DFT results

At the HSEsol level, a thin film exposing the (001) face of WNiSi (≈10-Å-thick layer, indices in the ordered crystal's lattice basis) shows a D(E) averaged from about 0.2 eV below to about 0.2 eV above E<sub>F</sub> of 0.413 states/eV per atom. According to BEEF-vdW, the (100) facet of Mg<sub>2</sub>Y<sub>2</sub>Cu [#72] (12.7 Å thin film) has a D(E) averaged from about 0.2 eV below to about 0.2 eV above E<sub>F</sub> of 0.955 states/eV per atom. According to r2SCAN+rVV10, the (001) surface of Sc2Ti2Sn2N [I4/mmm] (7.4 Å film) has a D(E) averaged from about 0.2 eV below to about 0.2 eV above E<sub>F</sub> of 0.717 states/eV per atom. At the LDA level, the (010) facet of Co<sub>3</sub>Si [#63] (7.3 Å thin film) shows a D(E) averaged from about 0.2 eV below to about 0.2 eV above E<sub>F</sub> of 1.391 states/eV per atom, a spin polarization near E<sub>F</sub> of -48.31 % and a maximum spin magnetic moment on a single atom of 1.629 μ_B.